According to PBEsol, AlSnN2Br (space group I-4m2) has a bulk modulus of 120 GPa.

At the PET-OMAD-S (machine-learned potential) level, Ta3Nb2C5 (space group R-3m) shows a bulk modulus of 291 GPa.

According to PBEsol, InSb has a bulk modulus of 43 GPa. In experiments on it, the bulk modulus is 47 GPa (zincblende).

According to PBE, L10 NiPd has a bulk modulus of 176 GPa.

According to Stillinger-Weber (force field), Cd2TeS (space group P-4m2) has a bulk modulus of 49 GPa.

According to rVV10, B2 InY has a bulk modulus of 58 GPa.

According to PET-OMAD-S+D3(BJ) (machine-learned potential), In8TeSSe6 (space group Cm) has a bulk modulus of 34 GPa.

At the MACE-MPA-0 (machine-learned potential) level, Eu3Zn6As5P (space group P31m) shows a bulk modulus of 61 GPa.

According to PBE, zinc-blende InP (space group F-43m) has a bulk modulus of 60 GPa. Experimentally, it has a bulk modulus of 71.1 GPa (zincblende, single crystal, 300 K, from measured elastic constants, ultrasonic wave velocities).

At the MACE-MPA-0 (machine-learned potential) level, NbTe$_6$V$_2$ (space group C2/m, No. 12) shows a bulk modulus of 26 GPa.

According to PBE+D3(BJ), Br$_4$Nb$_2$SSe$_3$ (space group Cm, No. 8) has a bulk modulus of 27 GPa.

According to PBE, AlAs$_5$Ga$_2$In$_2$ (space group R3m, No. 160) has a bulk modulus of 56 GPa.